First-principles data

Compound; Symmetry; Method; E_form [eV/atom]
Rb2IBr3; P42/nmc; r²SCAN+rVV10; -1.30
CaYAu3; Cmcm; DFT (r2SCAN); -0.79
SrEuTcH6; F-43m; DFT (r2SCAN); -0.55
LiCu(SO4)(OH); P21/m; DFT (r2SCAN); -1.46